First-principles data

1. Al2BiInP2 in Cm, no. 8: MS-B86bl (remark: doubtful) m_h* (harmonic average over directions) 0.342 m0
2. CdO6PbY2 in R3, no. 146: LDA m_h* (harmonic average over directions) 1.780 m0
3. Al6Mn3NbV2 in Imm2, no. 44: LDA (remark: doubtful: the gap is so narrow that the bands may be inverted) m_h* (harmonic average over directions) 0.687 m0
4. Mg2NbO6Y in R3, no. 146: optB86b-vdW (remark: doubtful) m_h* (harmonic average over directions) 3.978 m0
5. CsK2P2RbZn in R3m, no. 160: r²SCAN m_h* (harmonic average over directions) 1.617 m0
6. Fr2I6InY in Fm-3m, no. 225: SOGGA11 (remark: doubtful) m_h* (harmonic average over directions) 2.836 m0
7. Br2HfSe2 in P-1, no. 2: LDA m_h* (harmonic average over directions) 1.075 m0
8. KNaYScTe4 in P2/m: r²SCAN m_h* (harmonic average over directions) 0.338 m0, highest zone-center phonon frequency of the computed cell 216.6 cm⁻¹, formation energy referenced to the P2/m phases of K2YScTe4 and Na2YScTe4 21.78 meV/atom